First-principles data

We ran RPBE//rev-vdW-DF2 on the reaction Ru(acac)* + H* → Ru* + Hacac* on Ru(10-11) (Hacac: acetylacetone (enol), acac: acetylacetonate) (remark: close to its periodic image, so may depend on the cell's size; the saddle is only one stage's, and another may be higher; DFT didn't follow the whole path) and found that its E<sub>a</sub> relative to separately adsorbed reactants is 1.72 eV.
We ran optB88-vdW//rev-vdW-DF2 on the surface step CH<sub>2</sub>CCHC(CH<sub>2</sub>)O* + O* → CH<sub>2</sub>C(O)CHCCH* + OH* on the (110) face of molybdenum (remark: the same calculation in rev-vdW-DF2 missed its lab check; a lower minimum lies just before the saddle) and found that its E<sub>a</sub> relative to separately adsorbed reactants is 1.28 eV.